DFT results

gas-phase reaction [GeF2]2 → 2 GeF2 by PBE0-D3(BJ) (remark: not checked against measurements) => 298 K dissociation enthalpy 89.0 kJ mol⁻¹, reaction entropy at 298 K and 1 bar 167 J/(mol K)
gas-phase reaction [Zn(iPr)2]2 → 2 Zn(iPr)2 by r2SCAN-D4//PBE0-D3(BJ) (remark: not checked against measurements; the dimer is a loose pair) => 298 K dissociation enthalpy 36.8 kJ mol⁻¹
gas-phase reaction [Sr(OMe)2]2 → 2 Sr(OMe)2 by PBE0-D3(BJ) (remark: not checked against measurements) => 298 K dissociation enthalpy 223.8 kJ mol⁻¹, reaction entropy at 298 K and 1 bar 182 J/(mol K)
gas-phase reaction [ZnH(SMe)]2 → 2 ZnH(SMe) by r2SCAN-D4//PBE0-D3(BJ) (remark: not checked against measurements) => 298 K dissociation enthalpy 120.3 kJ mol⁻¹